Computed values

Calculations on tetragonal Y3Cu2Au [P4/mmm] with PET-OMat-S (machine-learned potential) yield a B_0 of 73 GPa.
With GGA-PBEsol, we obtain for monoclinic BaSrLaNbO6 [Cm] a strong optical absorption onset E_onset at 10 μm⁻¹ of 3.989 eV, a reflectivity at 589 nm of 16.39 %, a real part of the complex refractive index at 589 nm of 2.360, a k (589 nm) of 0.000, a real part of the complex refractive index at 193 nm of 2.237 and a k (193 nm) of 1.148.
With mTASK, we obtain for trigonal MgMnTeO6 [P312] (under 4 GPa pressure) (remark: not the ground state) a maximum atom-resolved spin moment of 3.086 μ_B.
With PET-OMat-S (machine-learned potential), we obtain for KLaHf2O6 [Amm2] (remark: without LO-TO splitting) a highest optical phonon frequency at Γ of 756 cm-1.
With r²SCAN, we obtain for monoclinic LiSc2OsO6 [P2_1/c] a cell length a of 5.050 Å, a b of 5.336 Å, a c of 9.122 Å, a ρ of 6.025 g/cm3, a mean nearest-neighbour (NN) spacing of 1.988 Å and a cell angle beta (conventional cell) of 120.8 degrees.
With TASK, we obtain for orthorhombic KNbO3 [Amm2] an electron band mass of 0.57 m₀.
Calculations on CaCoGa6 [P4/mmm] with GGA-PBEsol yield a near-Fermi-level density of states (DOS, window half-width ≈ 0.2 eV) of 0.388 states/eV per atom.
With rSCAN, we obtain for orthorhombic Ag2SiSSe2 [Cmc2_1] (remark: doubtful: it includes the strain energy of another functional's geometry) a formation energy per atom of -0.4 eV per atom.